First-principles data

[LDA] PbCl2, (001) film, about 9 Å thick: ionization potential (IP) = 6.68 eV
[TM] AcOH (F-43m), (110) surface, 6.2 Å film: ionization potential (IP) = 4.01 eV
[GGA-PBEsol] LaYAsSb (R3m), neutral vacancy on the Sb sublattice, 28-atom cell: N(E) within ~0.4 eV of EF = 0.324 states/eV per atom
[LDA] GaBP2 (P3m1), (11-20) surface plane, 8.7 Å film: calculated smallest direct gap = 1.034 eV